DFT-r2SCAN predicts that the (010) surface of Rh3Zn2Al (Cmmm) (6.3 Å film) has a DOS near E<sub>F</sub> (about ±0.2 eV) of 0.551 states/eV per atom.
DFT-PBEsol predicts that the (010) face of Pd1 V4 (Fmmm, #69) (8.5 Å thick film) has a DOS near E<sub>F</sub> (about ±0.2 eV) of 1.140 states/eV per atom.
DFT-HSE06 gives the (100) face of F5 Fr2 O1 V1 (I4mm, #107) (6.3 Å thick film) an E<sub>vac</sub> − E<sub>CBM</sub> of 3.6 eV.
PET-OMat-S (machine-learned potential) gives Ga substituting for In (6-fold site) in In3S4 (I41/amd) (1 in 12) (remark: doubtful) a substitution energy E<sub>sub</sub> of 0.2 eV.